DFT results

[rVV10] HgSbO₂F [No. 11] (remark: without LO-TO splitting): highest-frequency Γ mode without LO–TO splitting = 575 cm⁻¹
[DFT-r2SCAN] HfTi₂GaB [No. 123]: heat of formation = -0.5 eV per atom
[OFR2] LaAuSn [No. 216]: heat of formation = -0.9 eV per atom
[DFT-r2SCAN] TlGaF₆ [No. 148]: cell volume per atom = 13 Å³ per atom
[DFT-PBEsol] BaHfAs₂O₈ [No. 147] (remark: doubtful): directionally averaged hole effective mass (harmonic mean) = 2.077 m_0
[DFT-r2SCAN] Y₂CoPtC [No. 123]: D(E) averaged from about 0.4 eV below to about 0.4 eV above EF = 0.451 states/eV per atom
[DFT-r2SCAN] GaAl₂BN₄ [No. 82], P = 9 GPa: a = 4.181 Å, unit-cell parameter c = 8.285 Å, ρ = 4.368 g/cm^3, mean distance to the closest neighbouring atom = 1.710 Å, minimum distance from N to its nearest neighbors = 1.607 Å, maximum first-shell bond length around nitrogen = 1.607 Å
[DFT-HSE06] V₆N₂O [No. 162]: D(E) averaged from about 0.2 eV below to about 0.2 eV above EF = 0.537 states/eV per atom
[DFT-HSE06] HP-Bi₂O₃ [No. 159], (0001) biaxial strain, ε = -0.8%: calculated direct gap Eg,dir = 2.716 eV, strain energy = 0.734 meV per atom, direction-averaged in-plane stress σip (positive for tension) = -0.835 GPa [experiment: unstrained Bi2O3 (β, tetragonal, P-421c): band gap = 2.58 eV]
[HISS] Zr₂MgIn [No. 139]: cell volume per atom = 22 Å³ per atom
[DFT-r2SCAN] BeZn₄S₄Se [No. 160]: lowest zone-centre optic mode frequency (negative when imaginary) = 46.54 cm⁻¹, average high-frequency dielectric constant = 5.484, zero-frequency electronic refractive index (directional average) = 2.342, refractive index difference ne − no = 0.024
[PET-OMat-S (machine-learned potential)] BaIr2BAs [I4mm]: cell volume per atom = 20 Å³ per atom
[DFT-PBEsol] CsTiO6Br [P312], on the lattice of CsTiO6I: lowest zone-centre optic mode frequency (negative when imaginary) = 44.89 cm⁻¹
[RS-DDH] ordered KLiS₀.₅Se₀.₅ [No. 99]: calculated bandgap energy = 4.6 eV
[DFT-PBEsol] BaSr2CaO4 [Cmmm]: cell volume per atom = 17 Å³ per atom
[HLE17] Cu₄TiTe₄ [No. 121]: directionally averaged hole effective mass (harmonic mean) = 0.827 m_0
[DFT-HSE06] beta-cristobalite SiO₂ [No. 122], (110) biaxial strain, ε∥ = +4.5%, ε⊥ = 0 (remark: doubtful): lowest zone-centre optic mode frequency (negative when imaginary) = 75.95 cm⁻¹
[r2SCAN+D3(BJ)-ATM] ordered Mg₀.₄Hg₀.₄Zn₀.₂S [No. 8]: calculated bandgap energy = 1.5 eV
[rVV10] ordered SnS₀.₅Te₀.₂₅Se₀.₂₅ [No. 6]: heat of formation = -0.5 eV per atom
[r2SCAN+D3(BJ)] CdBiSbF₈ [No. 8]: electron effective mass = 1.14 m_0
[PET-OMat-S (machine-learned potential)] BeMg3SeTe2S [Cm]: cell volume per atom = 27 Å³ per atom
[MACE-MPA-0 (machine-learned potential)] Sr₆S₅Se [No. 12], (001) biaxial strain, ε∥ = +2.25%, ε⊥ = 0: strain energy = 9.388 meV per atom, direction-averaged in-plane stress σip (positive for tension) = 2.249 GPa
[DFT-r2SCAN] In₂Al₅As₄Bi₃ [No. 160], uniaxially strained by +1.6% along [1-100]: a = 4.343 Å, unit-cell parameter c = 74.01 Å, ρ = 5.380 g/cm^3, mean distance to the closest neighbouring atom = 2.567 Å, minimum distance from Al to its nearest neighbors = 2.461 Å, maximum first-shell bond length around aluminum = 2.733 Å
[DFT-PBEsol] CaNi₄O₈ [No. 166], uniaxially strained by -1.5% along [0001] (remark: without LO-TO splitting): highest-frequency Γ mode without LO–TO splitting = 607 cm⁻¹